Calculated properties

## Ta6MoW4Co [Imm2]
optB88-vdW results
remark: doubtful: it includes the strain energy of another functional's geometry
energy of mixing from Ta6Mo5Co and Ta6W5Co in the Immm structure: 2.289 meV/atom